transition-state theory on HSE06-D3(BJ)//r2SCAN+rVV10 gives the reaction [C4H10O3P]* + Ru(chd)(CO)3 → [C4H10O3P]Ru(chd)(CO)2* + CO (Ru(chd)(CO)3 = tricarbonyl(1,3-cyclohexadiene)ruthenium) at a full inhibitor layer of butylphosphonic acid (bound by BuPO3H2 + OH* → PC4H10O3* + H2O; 3.4 per nm²), less one molecule per cell, on amorphous SiO$_2$ with 4.1×10¹⁴ OH/cm² (1.45 nm² cell, gas at 10 Pa) (remark: not checked against measurements; one patch of a glass that a learned potential made; the slab has a lower form; with estimated vibrations) a Arrhenius activation energy of desorption of the gaseous product (250 °C) of 0.18 eV and a log10 of the rate constant of desorption of the gaseous product in s⁻¹ (250 °C) of 11.7.